Simulation summary

| formula | theory | calculated density [g/cc] | formation energy ΔE_cp relative to the most competing phases [meV atom⁻¹] | E_coh [eV/atom] | observed |
|---|---|---|---|---|---|
| h-LiBH4 | r²SCAN | 0.66 | 35 | 3.19 | LiBH4 (Pnma): density 0.666 g/cm³ |